Computed values

compound	case	theory	remark	lower limit of the base-10 logarithm of the rate of uptake on oxidised Cu relative to that on SiOCH at 150 °C	upper limit of log10 of the uptake rate on oxidized Cu over that on SiOCH at 150 °C
Cu2O(100) (native Cu oxide model, 5.6 bridging OH/nm²) vs. methylated a-SiO2 (SiOCH model, 2.8 Si-CH3/nm² and 1.4 OH/nm²)	initial uptake of bis(ethylcyclopentadienyl)ruthenium after the inhibitor bis(dimethylamino)dimethylsilane (100 Pa; a layer with a one-molecule gap in each cell wherever it stays, which leaves SiOCH with none), precursor at 10 Pa	transition-state theory on HSE06-D3(BJ)//r2SCAN+rVV10 (no better than guessing on published processes)	r2SCAN+rVV10 missed its lab check on sticking probabilities; first steps on ideal surfaces, not a film's selectivity; one patch of a glass that a learned potential made; the limits are for a further step that takes 1 s or no time; the slab may have a lower form; this approach missed its lab check on selectivity; uptake on SiOCH may be too high; uptake on oxidised Cu is rough	10.4	22.8